ZrCu₂Sn [P6₃/mmc, #194] | DFT (PBEsol) | incompressibility: 132 GPa
Ti₂Zn₅Si [Pbam, #55] | DFT (PBEsol) | incompressibility: 123 GPa
Co₂NiPt₂ [Amm2, #38] | EAM (force field) | incompressibility: 209 GPa
ordered LiBSe₁.₅S₀.₅ [C2, #5] | MACE-MPA-0 (machine-learned potential) | incompressibility: 57 GPa